Calculated properties

c-In2O3, Sn substitutional on In neighboring an In vacancy, charge -1, spin 1/2, on the In site with 6 O at a mean 2.18 Å and the In site with 6 O at a mean 2.19 Å, about C1 symmetry, nucleus: In with 6 O at 2.12 to 2.23 Å, 4.7 Å from the atom with the most spin
functional: r2SCAN on HSE06 geometries
remark: this charge is never the stable one; the sign means little, as η is near 1
¹¹⁵In nuclear quadrupole coupling constant: -107 MHz